{"formula": "Hf4PbC3", "sg": "P6_3/mmc", "xc": "DFT (r2SCAN)", "volume per atom [Å3/atom]": 15.2}
{"formula": "CdAs2", "sg": "I4_122", "case": "(100) surface plane", "xc": "r2SCAN+rVV10", "surface energy γ [J m⁻²]": 0.69}
{"formula": "AgIn2AsSe2", "sg": "I-4m2", "xc": "r2SCAN+rVV10", "calculated density [g/cm^3]": 5.68, "E_compound − E_competing phases [meV per atom]": 15, "atomisation energy per atom [eV per atom]": 3.26}
{"formula": "Sc3GaO", "sg": "Pm-3m", "xc": "DFT (r2SCAN)", "shear modulus μ [GPa]": 74, "tensile modulus [GPa]": 182}
{"formula": "Na3AgO2", "sg": "Ibam", "case": "(121) surface plane", "xc": "DFT (r2SCAN)", "E_ads(O) with this run's functional [eV]": 2.10, "OH adsorption energy with the functional used in this calculation [eV]": 0.05, "adsorption energy of O relative to that of OH with the functional used in the trial [eV]": 2.05}
{"formula": "YWN2", "sg": "Pnma", "xc": "r2SCAN+rVV10", "shear modulus μ [GPa]": 165, "tensile modulus [GPa]": 406}
{"formula": "Ga24Ge5O45(CO3)", "sg": "P1", "case": "without spin polarization", "xc": "r2SCANh", "volume per atom [Å3/atom]": 10.7}
{"formula": "MgGeP2", "sg": "I-42d", "case": "(110) surface plane", "xc": "DD-RSH-CAM, as a correction to r2SCAN", "electron affinity (EA) from the DD-RSH-CAM hybrid functional [eV]": 3.59, "IP (DD-RSH-CAM, most stable surface) [eV]": 5.82}